With DD-PBE0 on HSE06 geometries, we obtain for a pair made of aluminum incorporated on the gallium sublattice and interstitial oxygen (Al(Ga)–Oᵢ) in monoclinic Ga₂O₃ (charge -1, spin 1/2, on the Ga site with 6 O at a mean 2.00 Å, about C1 symmetry, nucleus: O with 3 Ga at 1.87 to 1.93 Å and 1 O at 2.13 Å, 2.13 Å from the atom with the most spin) (remark: this charge is never the stable one) a ¹⁷O A_iso of -50.8 MHz, an A_dip(¹⁷O) (A∥ = A_iso + 2A_dip) of -29.0 MHz, a ¹⁷O CQ of 2.95 MHz and a Voronoi spin population of the atom of 0.159 electrons.
With r²SCAN on HSE06 geometries, we obtain for a pair made of fluorine incorporated on the oxygen sublattice and a silicon vacancy (F(O)–V(Si)) in Si₂N₂O (Cmc2₁, orthorhombic) (charge -2, spin 1/2, about C1 symmetry, nucleus: O with 2 Si at 1.61 to 1.63 Å, 2.78 Å from the atom with the most spin) (remark: in a test radical the isotropic part was over 25% off the all-electron value) a ¹⁷O A_iso of 3.61 MHz and an A_dip(¹⁷O) (A∥ = A_iso + 2A_dip) of 0.19 MHz.